Computed values

B3LYP-D4/C-PCM with 12 explicit outer waters run on Mn(C2H5O7P2)(H2O)4⁻ (aq), octahedral, sextet, ligand bound by 2 phosphoryl O, protonated at alcohol O and phosphoryl O; ligand, in any protonation state: 1-hydroxyethane-1,1-diphosphonate finished: average bond distance between Mn and the phosphoryl O of the ligand = 2.177 Å, average Mn–Ow bond distance = 2.249 Å, nHB donated to outer-shell waters = 6, nHB accepted from outer-shell waters = 11
r2SCAN run on Hf impurity at the Σ9 (221)[1-10] symmetric tilt grain boundary in body-centered cubic Mo, most stable solute configuration, Γ = 1/0.89 atoms/nm² finished: smallest Hf-Mo spacing around the Hf solute = 2.79 Å, Hf solute charge from Bader analysis = 1.37 e, volume of the Voronoi polyhedron around the Hf solute = 19.8 Å³
HISS run on substitutional F at the O site in amorphous InGaZnO4 quenched at 270 K/ps, oxygen site, nearest neighbors in the defect-free cell: Ga 1.88 Å, In 2.08 Å, Zn 2.28 Å, In 2.36 Å (remark: a learned potential made the glass; not checked against measurements; one site in one model; includes a lasting rearrangement of the glass) finished: Fermi level, counted upwards from the conduction band minimum, at which the ion takes two electrons and parts into a neutral O vacancy and a distant ion (charge +1) = 0.04 eV
r2SCAN run on P21/c ZrO2 with 6.25% of the cations replaced by Na, charge-balanced by O vacancies at 4.69% site concentration, zero stress, one Zr30Na2O61 special quasirandom structure (SQS) (remark: not checked against measurements) finished: energy relative to the polar orthorhombic Pca2_1 phase = -54.7 meV per formula unit
LDA on r2SCAN+rVV10 geometries run on ferroelectric Pca2_1 HfO2(111) film sandwiched between Ru(0001) electrodes under short-circuit conditions, 6 cation planes thick, hcp Ru strained to fit the film, abrupt single-domain model, polarization counted from cubic fluorite, polarized from bottom to top, with one O vacancy just under cation plane 2 from the bottom (by its place in the cubic fluorite), on a site that is fourfold in the bulk, one per 45 Å², neutral cell (remark: not checked against measurements; includes a local reversal of the film's polarization) finished: formation energy of a vacancy with respect to O2 at 0 K, without correction = 6.60 eV
HSE06 run on ordered GeSe0.75S0.25 in P-1, #2, substitutional Ta impurity at the Ge site, ordered alloy, host site 2i (neighbors: 1 × S, 2 × Se, ⟨d⟩ = 2.53 Å) finished: nearest-neighbor Ta-S distance (charge state +3) = 2.21 Å, distance of the Ta atom from the lattice site, charge +3 = 0.51 Å, nearest-neighbor Ta-S distance (charge state +2) = 2.36 Å, distance of the Ta atom from the lattice site, charge +2 = 0.49 Å, nearest-neighbor Ta-S distance (charge state +1) = 2.47 Å, distance of the Ta atom from the lattice site, charge +1 = 0.57 Å
r2SCAN+rVV10 run on α-cristobalite SiO2(101) with 4.9 single silanols per nm², etch step (*O)2SiCl2 + HCl(g) → (*O)SiCl3 + *OH (HCl breaking the Si-O back bond; once the site has reacted with 1 HCl), 1.63 nm² cell finished: change Δp in the outward component of the cell's electric dipole moment from the starting surface to the final state with products adsorbed = 0.15 e Å
LAK on r2SCAN geometries run on In-Ga-Zn oxide (amorphous, 2:3:1 metal atomic ratio), O atom (bonded to 2 In, 1 Ga and 1 Zn; 2.45 Å from the defect) at an O vacancy with one H 2.6 Å away (charge -1; as H on metal; the missing O was bonded to 3 In; the metals nearest to the vacant site are In at 1.5 Å, In at 2.0 Å, In at 2.3 Å, Ga at 3.1 Å and Zn at 3.2 Å) (remark: such values missed their lab check; a learned potential made the glass; metals trap two of the electrons, and in HSE06 such forms are almost never as stable as charge +1) finished: NQCC C_Q for ¹⁷O = 3.83 MHz
r2SCAN run on 4H-SiC in P63mc, Mg on Si's site next to a vacancy of Si, on the hexagonal site of Si and the quasi-cubic site of Si, net spin 2 μB at charge -2 and 3 μB at charge -3 (remark: the same atoms are lower as another defect; the spin is unsure; may be a broken-symmetry spin state; the pair isn't bound at some charges; such values missed their lab check) finished: emission FWHM at 0 K for electron capture in charge state -2 = 0.32 eV, emission FWHM at 0 K for hole capture in charge state -3 = 0.31 eV
r2SCAN on HSE06 geometries run on alpha-Al2O3 in R-3c, #167, Ga–Y complex (Ga_Al–Y_Al), charge +1, spin 1/2, about C1 symmetry, nucleus: O with 2 Al at 1.86 to 1.94 Å, 1 Ga at 1.94 Å and 1 Y at 2.13 Å, 2.32 Å from the atom with the most spin (remark: in a test radical the isotropic part was over 25% off the all-electron value) finished: ¹⁷O isotropic hyperfine coupling constant = -33.4 MHz, ¹⁷O dipolar hyperfine coupling T (A∥ = a_iso + 2T) = -24.8 MHz
r2SCAN run on Pd at the fcc Cu Σ13 (510)[001] symmetric tilt boundary, Cu substitutional site, 2.2 Å off the boundary plane, 1 solute/0.98 nm² (remark: this method missed its lab check) finished: E_seg vs. substitutional solute in bulk Cu (E_seg < 0: segregation favored) = -0.09 eV
r2SCAN run on Ti5Si3 in P63/mcm, interstitial C next to a vacancy of Ti, vacancy on the 6g Ti site (remark: probably only metastable against splitting into two defects) finished: relaxation volume in a 192-site supercell = 0.3 Å³, d_min(defect–Ti) = 2.11 Å, C defect to vacant-site-center distance = 2.37 Å
harmonic transition-state theory on RPBE//rev-vdW-DF2 run on dissociation of adsorbed CCHCHCHO into adsorbed CCHCHCO and H on Pt(111) finished: lg(k_fwd/s⁻¹) at 200 °C = 10.6, lg(k_fwd/s⁻¹) at 300 °C = 11.1, lg(k_fwd/s⁻¹) at 400 °C = 11.5, log10 of the reverse rate constant in s⁻¹ at 300 °C, per site at unit coverages = 2.4
r2SCAN+rVV10 run on (0001) surface of β-Si3N4 with NH2 and NH coverages of 6.0 and 6.0 nm⁻², C atom (in a molecule with no bond to the surface; bonded to N and 2 C; C-N 1.37 Å, C-C 1.40 to 1.41 Å) of intact adsorbed benzotriazole, surface coverage 0.67 nm⁻² finished: z − z(top heavy atom of the adsorbate-free surface) = 3.3 Å
r2SCAN-D4//ωB97X-D3(BJ) run on gas-phase abstraction Rh(EtCp)(CO)2 + O → Rh(cyclo[C(CHCH3)CHCHCHCH])(CO)2 + OH (remark: the same calculation in ωB97M-V missed its lab check on transition metals' reaction enthalpies) finished: heat of reaction ΔH at 298 K = -93.2 kJ/mol
r2SCAN+rVV10 run on amorphous TiSi2O6, reaction Ti-O + NH3 → Ti-NH2 + H-O of one molecule with one Ti-O bond, at one 1.82 Å bond picked for a low transition state, with the attacked Ti bonded to 6 O, and the leaving O to 1 Si and 1 Ti at an angle of 140° to the bond, with the molecule beside it, before it reacts (remark: a learned potential made the glass; other bonds change too) finished: Ti–O distance for the scissile bond (attacked to departing atom) = 1.84 Å, Ti···N separation of the attacked centre and the guest molecule's N = 3.39 Å, distance between the N of the molecule and the transferred H = 1.02 Å, interatomic distance between the departing O and the migrating H = 2.17 Å